DFT results

Within r²SCAN+rVV10, Ta_5 cluster on the clean TiC(100) surface (minimum-energy piled-up or vertical arrangement) is found to have a minimum Ta-Ta interatomic distance in the cluster of 2.59 angstrom, a shortest distance to a surface C atom of 2.06 angstrom, a cluster net charge from Bader analysis of 1.34 e, a sum of the Hirshfeld spin moments of the cluster atoms of 0.8 μB and an E_adh (vs. isolated cluster at its as-adsorbed geometry, positive if bound) of 12.21 eV.
Ta_5/c-TaN(100) (clean surface, distorted cubic substrate) (minimum-energy piled-up or vertical arrangement) was studied in GGA-PBEsol (remark: a soft, vacancy-free slab, unlike the real crystal), where its minimum Ta-Ta interatomic distance in the cluster equals 2.70 angstrom, its shortest distance to a surface N atom equals 2.05 angstrom, its cluster net charge from Bader analysis equals 1.29 e, its sum of the Hirshfeld spin moments of the cluster atoms equals 1.2 μB and its E_adh (vs. isolated cluster at its as-adsorbed geometry, positive if bound) equals 13.29 eV.
Ta_5 cluster on hydroxylated α-Al2O3(0001) with 15.3 bridging OH groups per nm² (minimum-energy piled-up or vertical arrangement) was studied in r²SCAN+rVV10, where its minimum Ta-Ta interatomic distance in the cluster equals 2.52 angstrom, its shortest distance to a surface O atom equals 2.27 angstrom, its cluster net charge from Bader analysis equals 0.24 e, its sum of the Hirshfeld spin moments of the cluster atoms equals 2.5 μB and its E_adh (vs. isolated cluster at its as-adsorbed geometry, positive if bound) equals 3.18 eV.
Within r²SCAN+rVV10, a 6-atom Ta cluster on Cu(100) (lowest flat-lying form) is found to have a minimum Ta-Ta interatomic distance in the cluster of 2.46 angstrom, a shortest distance to a surface Cu atom of 2.51 angstrom, a cluster net charge from Bader analysis of 1.96 e, a sum of the Hirshfeld spin moments of the cluster atoms of 0.0 μB and an E_adh (vs. isolated cluster at its as-adsorbed geometry, positive if bound) of 16.90 eV.
a 4-atom Ta cluster on bare monoclinic HfO2(-111) (lowest heaped or upright form) was studied in r²SCAN+rVV10, where its minimum Ta-Ta interatomic distance in the cluster equals 2.55 angstrom, its shortest distance to a surface O atom equals 2.12 angstrom, its cluster net charge from Bader analysis equals 0.98 e, its sum of the Hirshfeld spin moments of the cluster atoms equals 0.2 μB and its E_adh (vs. isolated cluster at its as-adsorbed geometry, positive if bound) equals 7.27 eV.
Within r²SCAN+rVV10, a 2-atom Ta cluster on Ru(0001), with a full layer of H in fcc hollows (most stable structure found, including reactions with the surface) (remark: it reacts with the surface, and a lower structure may well be missing) is found to have a minimum Ta-Ta interatomic distance in the cluster of 2.78 angstrom, a shortest distance to a surface H atom of 1.93 angstrom, a cluster net charge from Bader analysis of 2.82 e, a sum of the Hirshfeld spin moments of the cluster atoms of 0.0 μB and an E_adh (vs. isolated cluster at its as-adsorbed geometry, positive if bound) of 12.22 eV.
Within r²SCAN+rVV10, 3-atom Ta cluster on CH3-covered Si(111) with full coverage of one CH3 on each top-layer Si atom (minimum-energy piled-up or vertical arrangement) (remark: may include a change of the surface itself) is found to have a minimum Ta-Ta interatomic distance in the cluster of 2.48 angstrom, a shortest distance to a surface H atom of 1.92 angstrom, a cluster net charge from Bader analysis of 1.20 e, a sum of the Hirshfeld spin moments of the cluster atoms of 1.0 μB and an E_adh (vs. isolated cluster at its as-adsorbed geometry, positive if bound) of 1.79 eV.
a 4-atom Ta cluster on monolayer WS2 (lowest flat-lying form) was studied in r²SCAN+rVV10, where its minimum Ta-Ta interatomic distance in the cluster equals 2.42 angstrom, its shortest distance to a surface S atom equals 2.37 angstrom, its cluster net charge from Bader analysis equals 1.77 e, its sum of the Hirshfeld spin moments of the cluster atoms equals 1.3 μB and its E_adh (vs. isolated cluster at its as-adsorbed geometry, positive if bound) equals 4.56 eV.
Within r²SCAN+rVV10, Ta5 cluster on freestanding monolayer MoS2 with one in 16 top S atoms missing (most stable flat-lying geometry) (remark: the flat form isn't level) is found to have a minimum Ta-Ta interatomic distance in the cluster of 2.52 angstrom, a shortest distance to a surface S atom of 2.29 angstrom, a cluster net charge from Bader analysis of 3.25 e, a sum of the Hirshfeld spin moments of the cluster atoms of 2.1 μB and an E_adh (vs. isolated cluster at its as-adsorbed geometry, positive if bound) of 11.77 eV.